second transition state in the aqueous oxidation of the Si-Ge bond of Si(OH)3-GeH3 (a cluster model of SiGe) by H2O2 with HF, 3 further explicit waters, etchant at 1 mol/L, its parts already together, multistep oxidation; at this point: Ge-O forms, Si-Ge breaks, O-O breaks and 3 H transfers; B3LYP-D4/C-PCM; Si-Ge distance (bond to the leaving group): 2.548 Å; magnitude of the imaginary frequency: 405 cm-1